DFT results

crystal, case, functional, remark, result
Al-terminated θ-CuAl2(110) under a thin melt-quenched SiC layer, "layer of 44 atoms per nm², mean of 2 samples, cut with its top layer 1.35 Å above the next (Al) layer, termination variant 1, 163 Å² surface cell", LAK + Boltzmann transport, the same calculation in r2SCAN missed its lab check on pure metals; a learned potential made the layer, "surface diffuseness 1 − p (0 = fully specular) 0.871; surface-scattering contribution to the resistivity–thickness product per surface, thick-film limit, averaged over current directions 11.71 μΩ cm nm; dρ/d(1/t) per surface in the thick-film limit, J ∥ [001] 10.47 μΩ cm nm; dρ/d(1/t) per surface in the thick-film limit, J ∥ [11̄0] 12.95 μΩ cm nm"
(001)-oriented θ-CuAl₂ surface ending in a layer of Al and bearing a single H adatom in each cell, in-plane cell area 144 Å², r²SCAN + Boltzmann transport, this method missed its lab check on pure metals, "surface diffuseness 1 − p (0 = fully specular) 0.224; surface-scattering contribution to the resistivity–thickness product per surface, thick-film limit 4.45 μΩ cm nm; diffuse scattering cross section per defect 6.3 Å²; rise in ρd above the clean-surface value, normalised to one defect per nm² 1.25 μΩ cm nm"
"Al-terminated Cmmm Al2Ti(001) with a flat, clean surface", "primitive surface cell, with the a axis shorter than b", PBEsol + Boltzmann transport, the same calculation in r2SCAN missed its lab check on pure metals, "surface diffuseness 1 − p (0 = fully specular) 0.107; surface-scattering contribution to the resistivity–thickness product per surface, thick-film limit, averaged over current directions 2.90 μΩ cm nm; dρ/d(1/t) per surface in the thick-film limit, J ∥ [100] 2.46 μΩ cm nm; dρ/d(1/t) per surface in the thick-film limit, J ∥ [010] 3.34 μΩ cm nm; diffuse scattering fraction 1 - p before relaxation (0 for specular scattering) 0.091; (ρ_film − ρ_0)·t/2 for a thick film with two identical, totally diffuse surfaces 27.15 μΩ cm nm"
I4/mmm Pt2Si(112) roughened by 0.5 monolayer of its own atoms on random lattice sites, "averaged over 2 configurations, surface cell area 137 Å²", LAK + Boltzmann transport, the same calculation in r2SCAN missed its lab check on pure metals, "surface diffuseness 1 − p (0 = fully specular) 0.892; surface-scattering contribution to the resistivity–thickness product per surface, thick-film limit, averaged over current directions 26.72 μΩ cm nm; dρ/d(1/t) per surface in the thick-film limit, J ∥ [111̄] 24.16 μΩ cm nm; dρ/d(1/t) per surface in the thick-film limit, J ∥ [11̄0] 29.24 μΩ cm nm"
Si-terminated fluorite NiSi2(111) under a thin melt-quenched SiO2 layer, "layer of 40 atoms per nm², mean of 2 samples, cut with its top layer 0.78 Å above the next (Ni) layer, 151 Å² surface cell", PBEsol + Boltzmann transport, the same calculation in r2SCAN missed its lab check on pure metals; a learned potential made the layer, "surface diffuseness 1 − p (0 = fully specular) 0.708; surface-scattering contribution to the resistivity–thickness product per surface, thick-film limit 20.05 μΩ cm nm"
Al-terminated CsCl-type NiAl(100) with an ordered adlayer of one O atom per primitive surface cell, minimal surface repeat unit, LAK + Boltzmann transport, the same calculation in r2SCAN missed its lab check on pure metals; the layer's order was imposed; the layer has no moiré or disorder to scatter from, "surface diffuseness 1 − p (0 = fully specular) 0.342; surface-scattering contribution to the resistivity–thickness product per surface, thick-film limit 3.86 μΩ cm nm"
"fcc Cu(100) with a flat, clean surface", 102 Å² surface cell, PBEsol + Boltzmann transport, the same calculation in r2SCAN missed its lab check, "surface diffuseness 1 − p (0 = fully specular) 0.006; surface-scattering contribution to the resistivity–thickness product per surface, thick-film limit 0.07 μΩ cm nm; diffuse scattering fraction 1 - p before relaxation (0 for specular scattering) 0.004; (ρ_film − ρ_0)·t/2 for a thick film with two identical, totally diffuse surfaces 11.47 μΩ cm nm"
"hcp-Ru(0001) with post-deposition-annealed C, 7.9 atoms/nm² placed at random", "averaged over 2 configurations, surface cell area 101 Å²", LAK + Boltzmann transport, the same calculation in r2SCAN missed its lab check, "surface diffuseness 1 − p (0 = fully specular) 0.802; surface-scattering contribution to the resistivity–thickness product per surface, thick-film limit 5.75 μΩ cm nm"